Simulation summary

When BiHgO<sub>2</sub>Br (#11) is calculated with r2SCAN+rVV10, the layer electron affinity is 3.80 eV, the layer thickness between outermost nuclei is 6.59 Å, the layer spacing in the crystal is 6.35 Å and the shortest contact between layers is 3.39 Å. When AmBr2F (Cm) is calculated with r2SCAN+rVV10, the layer electron affinity is 6.62 eV, the layer thickness between outermost nuclei is 3.87 Å, the layer strain when freed is 0.0 %, the layer spacing in the crystal is 6.94 Å and the shortest contact between layers is 3.88 Å.